Calculated properties

ZnCdSi2Ge2O10 (#5) / AM05+U (remark: doubtful: it includes the strain energy of another functional's geometry) / energy of mixing from CdSiGeO5 and ZnSiGeO5 in the C2/c structure: 33.47 meV/atom